With DFT (r2SCAN), we obtain for TlNi₂Fe₆LaSb₂₄ (101̄1) in R3̄ (spin-unpolarized) a surface energy σ of 0.81 J/m2.
Calculations on CuO in Pbam (temperature: 300) with Boltzmann equation in r²SCAN+U yield a mean fractional phonon linewidth ⟨Γ/ω⟩ at room temperature from r²SCAN+U of 0.9 % and a relative contribution of phonon coherences to the lattice thermal conductivity at room temperature (BTE, r2SCAN+U) of 1.86 %.
With r²SCAN+rVV10, we obtain for SnCrTlS₄ in Pm a maximum atomic magnetic moment μ_max of 2.75 μ_B, a magnetization of 0.00 T and an energy of the lowest non-ferromagnetic order relative to the ferromagnetic state of -20 meV per magnetic atom.
With SCAN, we obtain for rutile VO₂ a maximum atomic magnetic moment μ_max of 0.88 μ_B, a magnetization of 0.40 T and a magnitude of the spin polarisation of the Fermi-level density of states of 100 %.
With DFT (r2SCAN), we obtain for Hf₂La₂O₅S₂ in I4/mmm a theoretical band-gap energy of 2.66 eV.
With Boltzmann equation in PET-MAD, on a structure that the potential relaxed and DFT didn't, we obtain for MoBa₃N₄ in Pbca (temperature: 300) a directionally averaged lattice contribution to the thermal conductivity at room temperature (MLFF + BTE) of 1.08 W/m-K, a maximum directional lattice thermal conductivity κ_lat at room temperature (BTE with MLIP force constants) of 1.34 W/m-K, a smallest principal value of the MLIP-based BTE lattice thermal conductivity tensor at room temperature of 0.76 W/m-K, a ratio of largest to smallest principal lattice thermal conductivity at room temperature from the phonon Boltzmann equation with a machine-learnt potential of 1.77, a directionally averaged lattice thermal conductivity κ_L of the isotopically pure crystal at room temperature from the phonon BTE with an ML potential of 1.08 W/m-K and an average phonon linewidth as a percentage of frequency at room temperature from a BTE calculation with a machine learning potential (MLP) of 2.65 %.
With r²SCAN+rVV10, we obtain for HgCsBr₃ in Pm3̄m a shear modulus of 12 GPa and an E-modulus of 31 GPa.
With HSE06+D3, we obtain for Mo₂WSe₂S₄ in P3m1 a V/N of 17.4 Å³/atom.
With DFT (r2SCAN), we obtain for SrAl₂O₇B₂ in P312 a shear modulus of 22 GPa and an E-modulus of 63 GPa.
With DFT (r2SCAN), we obtain for CdGeN2 in Pna21 a theoretical smallest direct band-gap energy E_g,dir of 1.46 eV.
With DFT (r2SCAN), we obtain for the (170) surface of Ta5W2Mo2B2 in Cmmm a workfunction of 4.60 eV.
With r²SCAN, from the optical spectrum, we obtain for Cu₂Nd₁₄P₆S₇ in P6₃/mmc a ħω_p (Drude) of 3.32 eV.